Calculations on Sc2InYN4 [Cmmm] with DFT-LDA yield a me* of 0.27 m_0.

Calculations on TlFeB2O6 [R-3] with r2SCAN meta-GGA (remark: not the ground state) yield a me* of 1.26 m_0.

With DFT (PBEsol), we obtain for Rb4ZnSb2 [R-3m] a me* of 0.23 m_0.

With MS1, we obtain for Mg2Ge2P3Sb [C2] a me* of 0.25 m_0.

With r2SCAN meta-GGA, we obtain for Al2TaNbO8 [Immm] a me* of 0.94 m_0.

With DFT (PBEsol), we obtain for KMgAgTe2 [I-4m2] a me* of 0.15 m_0.

Calculations on Pb3MoO6 [R-3] with DFT-LDA yield a me* of 0.45 m_0.

With r2SCAN meta-GGA, we obtain for Be3CdSe2Te2 [Fmm2] a me* of 0.34 m_0.

Calculations on MgPb5ZnTe7 [R3m] with r2SCAN+rVV10 yield a me* of 0.57 m_0.

With TASK, we obtain for Rb2LiBi [Cmcm] a me* of 0.24 m_0.

Calculations on GaBr2I [C2/m] with TASK yield a me* of 0.61 m_0.

With HSE06 hybrid DFT, we obtain for Y2ZnGeO6 [R-3] a me* of 0.46 m_0.

Calculations on Ca2HgO3 [R-3m] with DFT-LDA yield a me* of 0.77 m_0.

Calculations on CaGeIn4O8 [R3m] with AM05 yield a me* of 1.62 m_0.

Calculations on Sr2AgAuAsPO8 [Amm2] with DFT (PBEsol) yield a me* of 0.41 m_0.

Calculations on Ag2ZnSiTe4 [I-42m] with r2SCAN meta-GGA yield a me* of 0.09 m_0.

With SOGGA, we obtain for SnZrCl6 [R-3] a me* of 0.62 m_0.

With r2SCAN meta-GGA, we obtain for TlTaF6 [R-3m] (remark: doubtful: two programs disagree under PBEsol) a me* of 2.43 m_0.

Calculations on Si3Ge2Sn [Imm2] with r2SCAN meta-GGA yield a me* of 0.27 m_0.

Calculations on RbLi7O4 [P-43m] with MGGAC yield a me* of 0.65 m_0.

With HSE06 hybrid DFT, we obtain for lutetium stannate (Lu2Sn2O7) [C2/m] a me* of 0.40 m_0.

With rSCAN, we obtain for Sn3S5Te [P31m] a me* of 0.40 m_0.

With DFT-LDA, we obtain for YInGaAlAs4 [Pm] a me* of 0.09 m_0.

Calculations on Hg2Mg2Se3Te [P-4m2] with r2SCAN meta-GGA yield a me* of 0.09 m_0.

With r2SCAN meta-GGA, we obtain for RbTaO3 [Cmmm] a me* of 0.49 m_0.

Calculations on Cs3La2ScS6 [Cm] with WC (remark: doubtful) yield a me* of 0.68 m_0.

Calculations on Cu3VS2Te2 [Cmm2] with DFT (PBEsol) yield a me* of 1.29 m_0.

With DFT (PBEsol), we obtain for BaPbTe2 [R-3m] a me* of 0.20 m_0.

Calculations on BeMgCd2Se4 [P-42m] with DFT (PBEsol) yield a me* of 0.14 m_0.

Calculations on AlGa3P2Sb2 [Pm] with r2SCAN meta-GGA yield a me* of 0.14 m_0.

With DFT (PBEsol), we obtain for Ba6ZrSe5O3 [Fmm2] a me* of 0.40 m_0.

With r2SCAN meta-GGA, we obtain for Ba2AgAs [R3m] a me* of 0.41 m_0.